First-principles data

Task: estimate the r2SCAN result for NiAl (CsCl prototype), Σ5 (310)[001] symmetric tilt GB, Mg on Al site (substitutional at the most compressed Al site, one solute per 0.78 nm²) (remark: not checked against measurements).
Answer: segregation energy from a substitutional site in bulk NiAl (negative if bound) 0.12 eV